DFT results

Task: estimate the r²SCAN+rVV10 result for orthorhombic cobalt nickel vanadium silicide (CoNiVSi₃) (I2₁2₁2₁, No. 24).
Answer: ΔH_mix relative to Co₂VSi₃ (P4̄m2) and Ni₂VSi₃ (P4̄m2) -52.71 meV/atom

Task: estimate the MACE-MPA-0 (machine-learned potential) result for Ni3GaSi2 (P6/mmm).
Answer: arithmetic mean of the Voigt and Reuss shear moduli 90.28 GPa, E_Hill 228.2 GPa, C11 270.8 GPa, C12 89.70 GPa, C13 85.83 GPa and C33 404.4 GPa

Task: estimate the DFT (r2SCAN) result for NbAs2 (C2/m) (+1.5% biaxial strain in the (001) plane).
Answer: longest As–neighbour distance in the first coordination sphere 3.112 Å and strain perpendicular to the (001) plane -0.828 %

Q: What does DFT (r2SCAN) give for cubic ZrSeTe (F4̄3m, No. 216)?
A: The density ρ is 5.506 g/cm³, the ⟨dNN⟩ is 2.775 Å, the unit-cell parameter a is 11.29 Å and the mean distance d_avg of the 6 nearest atoms from the Zr site is 2.810 Å.

Task: estimate the hybrid DFT (HSE06) result for cubic Sc-Co-Pb compound ScCo₂Pb (Fm3̄m, No. 225).
Answer: magnetization M 0.79 μB per atom

Task: estimate the DFT (r2SCAN) result for rhombohedral magnesium cadmium zinc telluride (MgCd₃ZnTe₅) (R3m, No. 160).
Answer: hole eff. mass (directional harmonic avg.) 0.269 m0

Q: What does PET-OMat-S (machine-learned potential) give for tetragonal Hf-Nb-Pd compound HfNbPd (P4/nmm, No. 129)?
A: The wavenumber of the lowest-lying optical phonon at the Brillouin zone centre (negative if imaginary) is 52.39 1/cm.

Q: What does DFT (PBEsol) give for orthorhombic V-Rh-Ag compound VRh₂Ag (Ama2, No. 40)?
A: The average volume per atom is 14.0 Å^3/atom.